Crystal	Space group	System	Functional	Remark	Result	expt.
Nb3Ni8	C2/m, monoclinic	-	PBEsol	-	mean density of states in a window of roughly ±0.4 eV centred on EF 0.603 states/eV per atom	-
La2FeCoSi2	P-4m2, tetragonal	-	PBEsol	-	mean density of states in a window of roughly ±0.4 eV centred on EF 0.631 states/eV per atom	-
W2MoGe2Si4	Fmm2	neutral Si vacancy (next to 2 Ge, 3 Mo, 3 Si and 2 W), 27-atom cell	LDA	-	mean density of states in a window of roughly ±0.4 eV centred on EF 0.361 states/eV per atom	-
NbWS2Se2	Pm, monoclinic	-	rev-vdW-DF2	-	mean density of states in a window of roughly ±0.4 eV centred on EF 0.489 states/eV per atom	-
ZrMoS4	Pmma, orthorhombic	neutral vacant sulfur site (Va_S) (next to 1 Mo and 2 Zr), supercell of 24 atoms	rSCAN	-	mean density of states in a window of roughly ±0.4 eV centred on EF 0.446 states/eV per atom	-
ordered Si0.5Ge0.25Sn0.25	R3m, rhombohedral	antimony incorporated on the tin sublattice (Sb_Sn), 1 out of 7	PBEsol	doubtful	mean density of states in a window of roughly ±0.4 eV centred on EF 0.175 states/eV per atom	-
GeSiCSn	P3m1	B substituting for C, under -3% of biaxial strain in the (0001) plane (on the ordered crystal's own axes), 11.1% B	PBEsol	-	mean density of states in a window of roughly ±0.4 eV centred on EF 0.100 states/eV per atom	-
ordered Hf0.5Ti0.5N	P4/mmm, tetragonal	(001) biaxial strain, ε∥ = +2%	PBE	-	mean density of states in a window of roughly ±0.4 eV centred on EF 0.416 states/eV per atom	-
MoSi	P213	-	WC	-	mean density of states in a window of roughly ±0.4 eV centred on EF 0.653 states/eV per atom	-
ZrTiN2	P4/mmm	neutral N vacancy (next to 4 Ti and 2 Zr), under +1.5% of biaxial strain in the (001) plane, 32-atom cell	r2SCAN	-	mean density of states in a window of roughly ±0.4 eV centred on EF 0.405 states/eV per atom	-
MoN (molybdenum mononitride)	P6_3/mmc, hexagonal	titanium incorporated on the molybdenum sublattice (Ti_Mo) (site 1 of 2), doped at 1 in 16, biaxially strained by -0.8% in the (0001) plane	LDA	-	mean density of states in a window of roughly ±0.4 eV centred on EF 0.357 states/eV per atom	-
BAlPSb	Pmm2, orthorhombic	neutral vacant aluminum site (Va_Al), supercell of 32 atoms	r2SCAN	doubtful	mean density of states in a window of roughly ±0.4 eV centred on EF 0.078 states/eV per atom	-
TaRe	Cmmm	neutral Ta vacancy, 32-atom cell	PBE	-	mean density of states in a window of roughly ±0.4 eV centred on EF 0.568 states/eV per atom	-
Ba7Ga4As9	Pmmn, orthorhombic	rubidium incorporated on the barium sublattice (Rb_Ba) (10-fold site), 1 out of 14	PBEsol	-	mean density of states in a window of roughly ±0.4 eV centred on EF 0.156 states/eV per atom	-
Sn3S2Te4	-	two-dimensional structure	SCAN	-	mean density of states in a window of roughly ±0.4 eV centred on EF 0.355 states/eV per atom	-
TiSnSe4	P2_1/m, monoclinic	-	LDA	-	mean density of states in a window of roughly ±0.4 eV centred on EF 0.311 states/eV per atom	-
antiperovskite Sc3SnC	-	-	PBEsol	-	mean density of states in a window of roughly ±0.4 eV centred on EF 0.453 states/eV per atom	-
HfZr3TiN5	Imm2	-	LDA	-	mean density of states in a window of roughly ±0.4 eV centred on EF 0.354 states/eV per atom	-
antifluorite dipotassium hexabromoosmate	-	-	PBEsol	-	mean density of states in a window of roughly ±0.4 eV centred on EF 0.454 states/eV per atom; spin polarization P close to the Fermi level -63.31 %; maximum local spin moment 1.395 μ_B	-
bcc elemental iron	Im-3m, cubic	-	PBE	-	mean density of states in a window of roughly ±0.4 eV centred on EF 0.934 states/eV per atom; spin polarization P close to the Fermi level 30.94 %; maximum local spin moment 2.171 μ_B	ordered moment = 2.22 μB (bcc, for Fe, polarised neutron diffraction)
SnGeSi	P3m1, trigonal	-	LDA	-	mean density of states in a window of roughly ±0.4 eV centred on EF 0.049 states/eV per atom	-
NbCo3	P63/mmc	-	PBE	doubtful: the average over energy may be far from the value at the Fermi level itself, and can even change the other way	mean density of states in a window of roughly ±0.4 eV centred on EF 1.153 states/eV per atom	-
Ag3AsO4 (trisilver arsenate)	P-43n, cubic	silicon incorporated on the arsenic sublattice (Si_As), 1 out of 4	PBEsol	doubtful	mean density of states in a window of roughly ±0.4 eV centred on EF 0.215 states/eV per atom	-
Hf4ZrTi2IrSi8	Pm, monoclinic	sodium incorporated on the hafnium sublattice (Na_Hf) (site 3 of 4), doped with 25% sodium	vdW-DF-cx	-	mean density of states in a window of roughly ±0.4 eV centred on EF 0.398 states/eV per atom	-